1. unsaturated As bond with As, Ga and In back-bonds, one each, near the interface of Al2O3 on As-terminated In0.5Ga0.5As(001), 1.4 Å into the In0.5Ga0.5As from interface 2, the lower As-terminated (001) face of In0.5Ga0.5As against Al2O3, total charge 0, reaction: As-H → H in one of that atom's back bonds: HISS (remark: one path at one site in one model; the bonds that change differ from those named; not checked against measurements) energy of the transition state relative to the neutral passivated site alone 1.19 eV, energy of the final state relative to the neutral passivated site alone -0.48 eV